First-principles data

T′-La2CuO4 (I4/mmm, no. 139)
functional: PBEsol
formation energy from the elements: -2.73 eV atom⁻¹

As2Se3, 2D form
functional: LDA
EA: 4.84 eV